Computed values

vdW-DF2 run on pyridine adsorbed on Mo(110), with half a layer of O in threefold hollows (2×1), coverage 0.89 per nm², intact finished: min. d(N–Mo), adsorbate N to surface Mo = 2.50 Å